Formula  Space group  Case  Functional  Remark  Result
the gas-phase dissociative electron attachment e⁻ + Si(SiH3)2 → Si(SiH3)⁻ + SiH3  -  -  r2SCAN-D4//ωB97X-D3(BJ)  not checked against measurements  thermochemical threshold at 0 K 0.59 eV
CoSi<sub>2</sub> (cobalt silicide)  Fm-3m, #225  randomly placed Si atoms on Co sites, 2.9 per 100 lattice sites, or 9% of the Co sites  DFT (PBEsol)  -  rms displacement u<sub>rms</sub> of atoms from their lattice sites 0.08 Å; largest principal strain against the perfect crystal at equal volume (in any cell, uncertain by up to 2 points) 0.3 %
CH<sub>2</sub>C(CH<sub>2</sub>)N adsorbed on the Cu (111) facet  -  -  rev-vdW-DF2  this method missed its lab check  formation energy relative to CH<sub>4</sub>(g), NH<sub>3</sub>(g) and H<sub>2</sub>(g) 4.66 eV
Ta-site Ir in amorphous TaC  -  mean over sites  PBEsol on r2SCAN geometries  not checked against measurements; a learned potential made the glass; some hops differ from the host atom's; some hops don't start from their lowest state; sites were chosen for an easy hop of the host's atom  attractive interaction energy with a neighbouring Ta vacancy (negative if repulsive) -0.16 eV; ΔQ relative to Ta self-diffusion (ΔE<sub>m</sub> − E<sub>b</sub>, vacancy mechanism, E<sub>b</sub> > 0 for attraction) -0.61 eV
methyl-functionalized amorphous SiO<sub>2</sub> (model of SiOCH) with 2.8 Si-CH<sub>3</sub>/nm² and 1.4 OH/nm²  -  inhibitor layer of CF3COOH (bound by CF3COOH + OH* → C2O2F3* + H2O), 1.45 nm² cell  HSE06-D3(BJ)//r2SCAN+rVV10  r2SCAN+rVV10 missed its lab check on layers' densities and losses; another form might fill its gaps; one patch of a glass that a learned potential made; the slab may have a lower form; this layer may not form  saturation coverage, until sites run out or further molecules gain over 0.5 eV less than the first 0.7 molecules per nm²
a free-standing (101) film of 8 cation layers cut from polar orthorhombic (Pca21) ZrO2  -  polar axis c, with 1 × (Cl⁻ added on the positive face and H⁺ added on the negative face) per 37 Å² cell  r2SCAN+rVV10  not checked against measurements; sensitive to the arrangement of H; the k-mesh can miss a band edge  EA (bulk band edge, positive polar face) 2.91 eV; depth of the bulk conduction band minimum below the vacuum level of the negative polar face 1.77 eV
wurtzite Al<sub>0.75</sub>Sc<sub>0.25</sub>N with 2.08% Mg and 2.08% Hf on the cation sublattice  -  stress-free, one quasi-random Al34Sc12HfMgN48 cell  HSE06 hybrid DFT  not checked against measurements  cell length a 3.237 Å; lattice constant c 5.007 Å
CsCl-type CaPd  Pm-3m, #221  r2SCAN structure  LAK + Boltzmann transport with a constant mean free path  the same calculation in r2SCAN missed its lab check  initial slope dρ_H/dB of the ordinary Hall resistivity at 295 K (negative if electron-like) -1.14 ×10⁻¹⁰ m³/C